DFT results

formula & case & functional & result \\
\hline
Ti_Si substitution at the CSL Σ5 (210)[001] symmetric tilt boundary in CaF2-structured NiSi2 & preferred segregation site, areal solute density 1/1.30 nm⁻² & DFT (r2SCAN) & shortest Ti-Si distance from the solute 2.47 angstrom; shortest Ti-Ni distance from the solute 2.81 angstrom; net Bader charge of the Ti solute 1.30 e; titanium solute atomic volume from Voronoi analysis 13.9 Å³ \\
Ti substituting for Co at the Σ9 (221)[1-10] symmetric tilt grain boundary in fluorite CoSi2 & most stable site, one solute atom per 1.27 nm² & DFT (r2SCAN) & shortest Ti-Si distance from the solute 2.52 angstrom; shortest Ti-Co distance from the solute 2.68 angstrom; net Bader charge of the Ti solute 1.34 e; titanium solute atomic volume from Voronoi analysis 13.1 Å³ \\